Calculated properties

When an O vacancy near the interface of SiO2 on Si3N4 (0.2 Å into the amorphous Si3N4 from interface 1) is calculated with HISS (remark: one site in one model; a metastable level in HSE06; the glass itself may hold the carrier; the defect moves or rebonds away from this site; the same calculation in HSE06 missed its lab check), the (+2/+1) charge transition level above the a-Si3N4 VBM is 0.82 eV.